{"compound": "nitrogen incorporated in place of oxygen in the amorphous InGaZnO4 network", "system": "mean over 3 sites with 2 In + 1 Ga + 1 Zn around the replaced O", "method": "HSE06 hybrid DFT", "remark": "a learned potential made the glass; not checked against measurements, and a related check on crystals missed", "(1−/1+) defect level above the top of the valence band [eV]": 1.59}
{"compound": "H/Si(100)-(2×1) with H-Si-Si-H dimers", "system": "etch step F2(g) → F (on a further Si and a further Si) + F (on a further Si), with the surface's Si-Si and Si-Si parted (the first reaction of F2 near the Si-O back bond of (*O)2(*SiH)SiH; O inserted in two of its back bonds), in-plane cell area of 1.18 nm²", "method": "r2SCAN+rVV10", "remark": "this method missed its lab check on barriers; another bond may react more easily; no saddle was found", "activation energy relative to the start of the reaction path [eV]": 0.00}
{"compound": "a-HfO2 (6.7 OH/nm²)", "system": "bis(ethylcyclopentadienyl)ruthenium adsorbed on a full inhibitor layer of butylphosphonic acid (bound by BuPO3H2 + OH* → PC4H10O3* + H2O; 3.3 per nm²), supercell area of 1.19 nm²", "method": "transition-state theory on r2SCAN+rVV10", "remark": "not checked against measurements; one patch of a glass that a learned potential made; with estimated vibrations", "kB T² d ln k_des/dT for molecular desorption at 250 °C [eV]": 0.68, "log10 of the pre-exponential factor for molecular desorption in s⁻¹ at 250 °C": 18.2, "log10 of the molecular desorption rate constant in s⁻¹ at 150 °C": 10.2, "log10 of the molecular desorption rate constant in s⁻¹ at 250 °C": 11.7, "log10 of the molecular desorption rate constant in s⁻¹ at 350 °C": 12.8}
{"compound": "Al3YN4", "space_group": "Cm", "system": "Na_Al defect, ordered-alloy cell, site 2a, N coordination number 4, mean interatomic distance to these N atoms 1.95 Å", "method": "DD-RSH-CAM", "PL band width W(300 K) for electron capture by the -1 state [eV]": 0.58}
{"compound": "dehydrated amorphous SiO2 with strained, exposed Si sites and 1.4 free OH/nm²", "system": "C atom (bonded to 2 H and 2 C; C-C 1.51 to 1.53 Å) of intact adsorbed BuOH, adsorbed at an areal density of 0.69/nm²", "method": "r2SCAN+rVV10", "remark": "one small patch, and a learned potential made the glass; the surface is metastable, as it has a lower form", "bond length d(C-H) [angstrom]": 1.10, "vertical position with respect to the top non-H surface atom prior to adsorption [angstrom]": 1.0}
{"compound": "bare Ru(0001)", "system": "ordered monolayer of the alcohol C12H26O (R-OH → RO* + ½ H2, R = dodecyl), 4.54 molecules per nm², 2 per cell", "method": "optB88-vdW on rev-vdW-DF2 geometries", "remark": "not checked against measurements; noisy by about 0.05 eV", "work function of the bare surface [eV]": 5.32}
{"compound": "adsorbed SiHI3 on silicon-terminated MoSi2(10-11) (hexagonal polymorph)", "method": "r2SCAN+rVV10//rev-vdW-DF2", "remark": "the same calculation in rev-vdW-DF2 missed its lab check on binding energies", "free energy of adsorption with harmonic vibrational contributions at 200 °C and 10 Pa [eV]": 0.65, "free energy of adsorption with harmonic vibrational contributions at 300 °C and 10 Pa [eV]": 0.91, "free energy of adsorption with harmonic vibrational contributions at 400 °C and 10 Pa [eV]": 1.18}
{"compound": "fluorinated α-Al2O3(0001), with 15.3 bridging F per nm², after replacing 1.5 O per nm² by 2 F each", "system": "1.37 nm² cell", "method": "rev-vdW-DF2//r2SCAN+rVV10", "remark": "a rebuilt layer, which a real surface needn't reach", "shift of the vacuum level from the unmodified surface, relative to the potential deep in the slab [eV]": 0.93}